Calculated properties

MgSc$_{2}$Ni (110) surface (P4/mmm, tetragonal), 9.0 Å thick by HSE12s => work function 3.34 eV
CoNi$_{2}$B (110) surface (Cmcm, orthorhombic), 5.2 Å thick by DFT (PBEsol) => work function 4.89 eV
MgTaGe (001) surface (P4/nmm, tetragonal), 14.0 Å thick by HSE06 hybrid DFT => work function 4.08 eV
Sc$_{4}$AgZn (101) surface (P4/mmm, tetragonal), 9.4 Å thick by r2SCAN meta-GGA => work function 3.09 eV
TaSnSe$_{2}$ (11$\bar{2}$0) surface (P6$_{3}$/mmc, hexagonal), 6.8 Å thick by rev-vdW-DF2 => work function 4.47 eV
IrAl$_{3}$ (100) surface (P4$_{2}$/mnm, tetragonal), 6.5 Å thick by HSE06 hybrid DFT => work function 4.37 eV
AgCu$_{2}$Sn$_{4}$, thin (10$\bar{1}$1)-oriented layer, film thickness ~7 Å, plane indexed on the ordered lattice, Al replacing the outermost Sn atoms by r2SCAN meta-GGA => work function 4.20 eV
YScSb$_{2}$, thin (001)-oriented layer, ≈8-Å-thick layer, film plane {110} in the underlying cubic frame by HSEsol (remark: doubtful: this k-mesh is coarse for a metal) => work function 4.00 eV
Zr4GeC2As (P-6m2), (11-20) surface, 8.4 Å film by BEEF-vdW => work function 3.76 eV
W2Cr, (101) film, about 12 Å thick ({310} on the underlying cubic axes), with Si for the outermost W by DFT (PBEsol) => work function 4.59 eV
PtAg$_{2}$ (10$\bar{1}$1) surface (P$\bar{3}$m1, trigonal), 6.9 Å thick by DFT (PBEsol) => work function 4.79 eV
TaNb$_{2}$C$_{2}$ (11$\bar{2}$0) surface (R$\bar{3}$m, rhombohedral), 7.8 Å thick by r2SCAN meta-GGA => work function 3.41 eV
Sr$_{2}$HgGe (110) surface (Fm$\bar{3}$m, cubic), 8.2 Å thick by AM05 => work function 2.30 eV
Zr$_{4}$GaPN$_{2}$ (11$\bar{2}$0) surface (P$\bar{6}$m2, hexagonal), 5.0 Å thick by DFT-LDA => work function 3.82 eV
RaMnSbF (100) surface (P4/nmm, tetragonal), 6.7 Å thick by DFT (PBEsol) (remark: not the ground state) => work function 2.50 eV
Y$_{2}$ZrZn$_{3}$ (10$\bar{1}$0) surface (P$\bar{3}$m1, trigonal), 8.4 Å thick by DFT (PBEsol) => work function 3.13 eV
La$_{4}$CoBi$_{2}$ (100) surface (I4/mmm, tetragonal), 7.4 Å thick by r2SCAN meta-GGA => work function 3.00 eV
Hf2ZrTiN2 (Amm2), (010) surface, 3.7 Å film by r2SCAN meta-GGA => work function 3.75 eV
AgCuNiSn (010) surface (P2$_{1}$/m, monoclinic), 6.5 Å thick by vdW-DF2 => work function 4.81 eV
YRh$_{4}$Ga$_{2}$Al (10$\bar{1}$0) surface (R$\bar{3}$m, rhombohedral), 3.7 Å thick by HSE06 hybrid DFT => work function 3.97 eV
Pd$_{5}$Au$_{2}$Sb (100) surface (I4/mmm, tetragonal), 6.1 Å thick by r2SCAN meta-GGA => work function 4.90 eV
TaNiGa (100) surface (I4mm, tetragonal), 11.4 Å thick by DFT (PBEsol) => work function 4.22 eV
Zr$_{3}$TiRh$_{4}$ (110) surface (P4/mmm, tetragonal), 4.4 Å thick by DFT (PBEsol) => work function 3.87 eV
BaIrIn$_{2}$ (11$\bar{2}$0) surface (R3m, rhombohedral), 7.0 Å thick by DFT-LDA => work function 2.37 eV
Ba$_{3}$CaMg (001) surface (Cmcm, orthorhombic), 12.5 Å thick by r2SCAN meta-GGA => work function 2.45 eV
YScPd$_{2}$, thin (110)-oriented layer, roughly 7 Å in thickness, outermost Pd sites occupied by Cu by WC => work function 2.68 eV
RuNi$_{2}$Cu$_{2}$Al$_{5}$, thin (110)-oriented layer, film thickness ~8 Å, plane indexed on the ordered lattice, In replacing the outermost Al atoms by HSE12s => work function 4.22 eV
TiRh, thin (001)-oriented layer, ca. 8 Å thick by DFT-LDA => work function 4.26 eV
yttrium disilicide (YSi$_{2}$), thin (10$\bar{1}$1)-oriented layer, roughly 8 Å in thickness, outermost Si sites occupied by Ge by N12 => work function 3.66 eV
MnSbTe, ultrathin sheet by HSE03 (remark: doubtful: this k-mesh is coarse for a metal) => work function 4.58 eV
In$_{3}$PAs$_{2}$ (10$\bar{1}$0) surface (P$\bar{3}$m1, trigonal), 10.2 Å thick by MS-B86bl => work function 4.38 eV
CoSn, thin (10$\bar{1}$0)-oriented layer, ca. 10 Å thick by HSE06 hybrid DFT => work function 4.17 eV